DFT results

HSE gives a (11-20)-oriented slab of Ba2Pt (with a thickness of about 9 Å) a theoretical band gap of 0.00 eV.

HSE gives the (100) face of tetragonal EuCuGa3 (I4mm) (4.2 Å thick film) (remark: not the ground state) a theoretical band gap of 0.00 eV.

HISS+SOC gives the (010) face of monoclinic SrCuInSe3 (P2_1/m) (4.0 Å thick film) a theoretical band gap of 2.91 eV.

GW (G0W0 from r2SCAN) gives ZnSnWO6 (P-31c) a theoretical band gap of 3.87 eV.